| compound | system | theory | remark | change from the bulk in the spacing between cation layers 7 and 8 (counted from the polarization's positive face) [%] |
|---|---|---|---|---|
| polar o-phase (Pca21) Hf0.5Zr0.5O2 (011) film with 8 layers of metal ions and vacuum on both sides | polarization along c, alternating Hf/Zr cation planes, biaxially strained by +1.5%, bare surfaces | r2SCAN+rVV10 | this method missed its lab check; it may have no barrier to the lower form; only metastable | -18.3 |